Simulation summary

Task: estimate the r²SCAN+rVV10 + harmonic transition-state theory on rescaled rev-vdW-DF2 geometries and vibrations result for F migration (inward) at ScSi(010) (Sc termination) (axes c < a < b, 5.2×10¹⁴ F atoms/cm² adlayer (3 per cell), weakest-bound atom, others on the surface, most stable surface site → most stable site ≤ 2.15 Å deep) (remark: not checked against measurements; a lower route may have been missed; the saddle leads to a state with another adatom moved).
Answer: log10 of the rate constant in s⁻¹ (200 °C) -21.3, log10 of the rate constant in s⁻¹ (300 °C) -15.5 and log10 of the rate constant in s⁻¹ (400 °C) -11.5

Task: estimate the DFT-r2SCAN result for vacancy-mediated migration of Na in Mo3Al (space group Pm-3n, no. 223) (substitutional on the Mo site, paired with V_Mo).
Answer: Bader charge of Na (at the transition state) 0.71 e, magnetic moment of Na (at the transition state) 0 μB, relaxation volume (at the transition state) 3.7 Å³, shortest Na-Mo distance (at the transition state) 2.57 Å and shortest Na-Al distance (at the transition state) 2.72 Å

Task: estimate the rev-vdW-DF2 result for a bilayer of α-In2Se3-type In2Te3 (fourfold side down) on α-In2Se3-type In2Te3 (fourfold side up) sliding from AcBbA BaAcB to AcBbA CbBaC stacking (sites lettered from the bottom, anions in capitals) (remark: not checked against measurements).
Answer: lattice constant (fixed at the lone layer's) 4.347 Å

Task: estimate the rev-vdW-DF2 with HSE06 band edges result for interstitial Ag in cubic SrTiO3 (space group Pm-3m) (with the pure elements as reservoirs) (remark: a lower state may be missing; not checked against measurements).
Answer: formation energy with Fermi level in mid gap 4.74 eV and most stable charge with Fermi level in mid gap 1 e

Task: estimate the DFT-HSE06 result for a V_O–N complex (2 N in place of 2 O next to the vacancy) near the a-SiO2/a-InGaZnO4 interface in model 2 (3.2 Å into the a-InGaZnO4 from interface 1) (remark: one site in one model; the glass itself may hold the carrier; involves a charge at which two N have bonded as N2 or its anion; the defect moves or rebonds away from this site; a nearby site is lower; a lower state of another sort isn't counted; includes a wider rearrangement of the stack; an unsure charge correction; this method missed its lab check).
Answer: transition level above valence band of amorphous InGaZnO4 (+6/0) 2.60 eV

Q: What does rev-vdW-DF2 on r²SCAN+rVV10 geometries give for one selenium atom on free-standing monolayer hexagonal BN with a four-atom pore made by removing one B and its three neighbours (remark: r2SCAN+rVV10 missed the one such barrier measured; bonds of the sheet break open; partly strain, at r2SCAN+rVV10's lattice constant)?
A: The energy relative to the free atom (at the transition state for passing through) is -3.07 eV and the energy relative to an adatom on the pristine sheet (at the transition state for passing through) is -2.41 eV.

Task: estimate the r²SCAN on HSE06 geometries result for the complex formed by the K interstitial and Zr replacing Si (K(i)–Zr(Si)) in α-quartz SiO2 (charge 0, spin 1/2, about C1 symmetry, nucleus: O with 1 Si at 1.58 Å, 1 Zr at 2.02 Å and 1 K at 2.58 Å, 2.02 Å from the atom with the most spin) (remark: this charge is never the stable one).
Answer: quadrupole coupling eQVzz/h of ¹⁷O -2.96 MHz and net spin on the atom (in its Voronoi cell) 0.044 electrons

Task: estimate the r²SCAN+rVV10 result for a surface Ni atom (bonded to 4 Si, and to Br and Ti of the adsorbate; 0.3 Å above the adsorbate-free surface's top heavy atom; one of 2 alike) beside reacted TiBr4 (split into Br3Ti (on Ni and Si) and Br (on Si)) on bare (010) surface of NiSi (space group Pnma, b < a and b < c) (surface coverage 0.89 nm⁻²) (remark: the thin slab distorts; the surface is metastable, as it has a lower form; other products may be lower).
Answer: shortest bond length Ni-Si 2.24 Å, longest bond length Ni-Si 2.37 Å, bond length Ni-Br (to the adsorbate) 2.60 Å and bond length Ni-Ti (to the adsorbate) 3.12 Å

Q: What does HSE06 on r²SCAN geometries give for an O atom (neighbours Ga at 1.81 Å (which has 4 O), Zn at 1.94 Å (4 O), Zn at 1.96 Å (3 O); 2.27 Å from the defect) at an O vacancy (charge +1; the missing O was bonded to 2 Ga and 2 Zn; nearest metals Zn at 1.8 Å, Zn at 1.8 Å, Ga at 2.1 Å, Ga at 2.4 Å and Ga at 3.5 Å) in amorphous Ga-Zn-O with Ga:Zn = 2:1 (remark: not checked against measurements; a learned potential made the glass; this form is never the stable one in HSE06)?
A: The isotropic ¹⁷O hyperfine coupling is -83.0 MHz, the principal ¹⁷O hyperfine value (smallest in size) is -73.0 MHz, the principal ¹⁷O hyperfine value (middle in size) is -74.0 MHz and the principal ¹⁷O hyperfine value (largest in size) is -102 MHz.

Q: What does DD-RSH-CAM give for the Na interstitial (Na(i)) in alpha-Bi2Se3?
A: The distance from the Na atom to its nearest neighbour, Se (charge +1) is 2.84 Å.

Task: estimate the r²SCAN+rVV10 result for the reaction F(g) → F(surface) on initially bare GaAs(110), after adsorbing 22.2 F per nm² (1.35 nm² cell) (remark: this method missed its lab check on metals; a rebuilt layer, which a real surface needn't reach).
Answer: mean reaction energy (from zero up to this coverage) -4.29 eV

Q: What does DFT-HSE06 give for the complex formed by Cd replacing In and C replacing P (Cd(In)–C(P)) in zinc-blende InP (charge -1, spin 1/2, about C3v symmetry, nucleus: In with 4 P at 2.55 to 2.56 Å, 4.68 Å from the atom with the most spin, mean of 3 alike) (remark: the isotropic part lacks core polarization)?
A: The principal ¹¹⁵In hyperfine value (smallest in size) is -14.4 MHz, the principal ¹¹⁵In hyperfine value (middle in size) is -14.7 MHz and the principal ¹¹⁵In hyperfine value (largest in size) is -15.7 MHz.

Task: estimate the LAK with a full core hole on r²SCAN geometries result for an O atom (neighbours Zn at 1.93 Å (which has 5 O), Zn at 1.95 Å (5 O), Ga at 1.98 Å (5 O), Zn at 2.36 Å (5 O)) in reduced-density amorphous InGaZnO4 (ρ = 5.53 g cm⁻³) (defect-free quenched configuration #5, spectral broadening 1 eV, measured ZnO peak used as the energy calibration standard) (remark: not checked against measurements; a learned potential made the glass).
Answer: peak cross-section of the O K-edge absorption (1st of 3 peaks) 1.01 Mb, peak cross-section of the O K-edge absorption (2nd of 3 peaks) 0.64 Mb and peak cross-section of the O K-edge absorption (3rd of 3 peaks) 0.71 Mb

Task: estimate the r²SCAN + one-dimensional multiphonon theory with HSE06 coupling result for a vacancy of Ti in anatase TiO2 (space group I41/amd) (net spin 1 μB at charge -1 and 0 μB at charge -2, in a metastable form at charge -2) (remark: one charge is never the lowest (negative U); such values missed their lab check badly, and real capture can be far faster).
Answer: direct multiphonon capture cross-section at 300 K (electron capture at charge -1) 1.5e-16 cm²

Q: What does LAK on r²SCAN geometries give for the nearest metal to an H on metal at an O vacancy holding two H (charge 0) in amorphous In-Zn-O with In:Zn = 1:1 (remark: such values missed their lab check; a learned potential made the glass; some sites aren't minima in HSE06; some sites include a lasting rearrangement of the glass)?
A: The size of the quadrupole coupling C_Q of ⁶⁷Zn (mean over 5 sites where that is Zn) is 21.5 MHz, the size of the quadrupole coupling C_Q of ⁶⁷Zn (lowest of 5 sites where that is Zn) is 10.0 MHz, the size of the quadrupole coupling C_Q of ⁶⁷Zn (highest of 5 sites where that is Zn) is 33.7 MHz and the scatter (1σ) of the size of the quadrupole coupling C_Q of ⁶⁷Zn (over 5 sites where that is Zn) is 8.6 MHz.

Q: What does r²SCAN-D4//rev-vdW-DF2 give for the sublimation 1/2 Hf2(C8H20N2Si)4(s) → HfC16H40N4Si2(g) (C8H20N2Si has SMILES CC(C)[N-][Si](C)(C)[N-]C(C)C) (molecular solid, P21/c, 4 f.u. per primitive cell, assumed isostructural with the zirconium analogue) (remark: the same calculation in rev-vdW-DF2 missed its lab check on differences between like compounds)?
A: The static sublimation energy (no vibrations) is 164.8 kJ/mol and the sublimation enthalpy at 298 K (estimated as the static energy minus 2RT) is 159.8 kJ/mol.